Q: What does DFT (r2SCAN) give for Hf<sub>2</sub>ZnN (space group P6<sub>3</sub>/mmc, no. 194) (remark: metallic, and in good metals electrons carry most of the heat)?
A: The Wiedemann–Franz estimate of the electron thermal conductivity in PBEsol at 300 K is 19 W/m·K, the ratio of bulk modulus to shear modulus is 1.62, the longitudinal acoustic velocity is 4.90 km s⁻¹, the sound velocity v<sub>T</sub> (shear mode) is 2.85 km s⁻¹, the average sound velocity is 3.16 km s⁻¹, the Θ<sub>D</sub> is 377 K and the minimum lattice thermal conductivity κ<sub>min</sub> is 0.95 W/m·K.

Q: What does r2SCAN+rVV10 give for GeVTe<sub>3</sub> (space group R-3, no. 148)?
A: The atomic volume is 28.2 Å³ per atom.

Q: What does hybrid DFT (HSE06) give for C<sub>12</sub>H<sub>10</sub>CuN<sub>6</sub>S<sub>2</sub> (space group C2/c, no. 15)?
A: The theoretical smallest valence-to-conduction band separation at the same k-point is 2.30 eV.

Task: estimate the DFT (r2SCAN) result for LaNiAl<sub>4</sub>Ge<sub>2</sub> (space group R-3m, no. 166).
Answer: λ<sub>dip</sub> (reflectance) 410 nm and reflectance at the dip minimum 42 %

Task: estimate the r2SCAN+rVV10 result for C<sub>16</sub>H<sub>20</sub>CoMo<sub>6</sub>N<sub>6</sub>O<sub>22</sub> (space group P-1, no. 2).
Answer: m<sub>e</sub>*[100] 2.3 m_e and electron effective mass at 12° from the b axis 21 m_e

Task: estimate the r2SCAN+rVV10 result for C<sub>24</sub>H<sub>28</sub>B<sub>2</sub>CaN<sub>16</sub>O<sub>2</sub> (space group P-1, no. 2).
Answer: G 6.3 GPa, Young's modulus (Y) 16.4 GPa, ν 0.31, density ρ 1.43 g/cm³, bulk modulus 12.9 GPa and elastic anisotropy (universal index) 2.7

Q: What does r2SCAN+U give for KTlNpCl<sub>6</sub> (space group P-31c, no. 163)?
A: The EFG V<sub>zz</sub> (Cl) is 5.49 ×10²¹ V/m², the EFG asymmetry (Cl) is 0.43, the Cl quadrupolar coupling constant C<sub>Q</sub> (absolute value) is 10.8 MHz and the frequency of the uppermost Cl NQR line is 5.58 MHz.

Task: estimate the DFT (r2SCAN) result for TiNb4Zn (space group P4/mmm).
Answer: ħω_p (intraband, unscreened) 5.03 eV, minimum unscreened plasma energy over polarizations 3.80 eV, lowest plasmon energy 10.77 eV, negative of the ratio of the real to the imaginary part of the permittivity at 633 nm 0.25, solar absorptivity of the opaque material 35 % and daylight transmission at 10 nm thickness 21 %

Q: What does r2SCAN+U give for MnCrO<sub>3</sub> (space group P-1, no. 2)?
A: The C44 is 99.3 GPa, the C55 is 121 GPa, the C66 is 94.5 GPa, the C14 is 12.6 GPa, the C15 is -0.7 GPa and the C16 is 21.0 GPa.

Task: estimate the r2SCAN+rVV10 shifted to the HSE06 gap result for FrEuPS4 (space group P21/m).
Answer: static refractive index n(0) 2.10, optical permittivity ε<sub>opt</sub> 4.40, real part of the complex refractive index at 589 nm 2.23, birefringence Δn at long wavelengths 0.067, birefringence at 589 nm 0.132 and direct optical absorption onset E<sub>onset</sub> at 1 μm⁻¹ 2.32 eV

Q: What does DFT (r2SCAN) give for Pd<sub>2</sub>ZnAl<sub>3</sub> (space group P4/mmm, no. 123)?
A: The DOS(E<sub>F</sub>) is 0.18 per eV per atom.

Task: estimate the DFT (r2SCAN) result for Sr2MgIn4Al3 (space group P-4m2).
Answer: In 5s PDOS per atom integrated over occupied states 1.2, In 5s-band center vs. E<sub>F</sub> (occupied states) -6.03 eV, In 5p PDOS per atom integrated over occupied states 2.6, In 5p-band center vs. E<sub>F</sub> (occupied states) -2.72 eV, Al 3p PDOS per atom integrated over occupied states 2.4 and Al 3p-band center vs. E<sub>F</sub> (occupied states) -3.05 eV

Q: What does DFT (r2SCAN) give for BiMo<sub>2</sub>S<sub>2</sub> (space group P2<sub>1</sub>/m, no. 11)?
A: The ε′(633 nm) is 16 and the optical dielectric constant (imaginary part, 633 nm) is 11.

Q: What does DFT (r2SCAN) give for SrMg9Ag3 (space group C2/m)?
A: The imaginary dielectric function ε<sub>2</sub> (interband only) at 3 eV is 5.7 and the imaginary dielectric function ε<sub>2</sub> (interband only) at 5 eV is 1.6.

Q: What does DFT (r2SCAN) give for TiNb<sub>2</sub>Ga<sub>4</sub> (space group I4/mmm, no. 139)?
A: The Bader volume averaged over Ti sites is 12.9 Å^3, the Bader volume averaged over Nb sites is 15.7 Å^3 and the Bader volume averaged over Ga sites is 18.0 Å^3.

Task: estimate the r2SCAN+rVV10 shifted to the HSE06 gap result for RbCeS<sub>2</sub> (space group R-3m, no. 166).
Answer: ordinary-ray index of refraction at a wavelength of 589 nm 2.10 and RI at 589 nm (along c) 1.98